{"formula": "C54-titanium disilicide", "case": "dilute Sb impurity", "xc": "r2SCAN", "remark": "it replaces Si; with a chemical potential of 0.0 eV for the replaced atom", "heat of solution ΔH_sol from the pure element [eV]": 1.10}
{"formula": "hexagonal molybdenum phosphide", "case": "dilute Sn impurity", "xc": "r2SCAN", "remark": "it replaces P; with a chemical potential of -1.42 eV for the replaced atom", "heat of solution ΔH_sol from the pure element [eV]": 1.84}